Simulation summary

Compound  Space group  Functional  Result
CuN4H12I4  C2/m  HSE06 hybrid DFT  calculated direct band gap 2.47 eV; calculated band gap in the presence of spin-orbit coupling 2.35 eV
PbReO4I  Pmn21  HSE06 hybrid DFT  calculated direct band gap 3.05 eV; calculated band gap in the presence of spin-orbit coupling 2.45 eV; calculated smallest direct gap including spin–orbit coupling (SOC) 2.56 eV
NaAgPdCl6  P42nm  HSE06 hybrid DFT  calculated direct band gap 1.34 eV; calculated band gap in the presence of spin-orbit coupling 1.31 eV
MnSn2Se3  Pnma  HSE06 hybrid DFT  calculated direct band gap 0.82 eV; calculated band gap in the presence of spin-orbit coupling 0.79 eV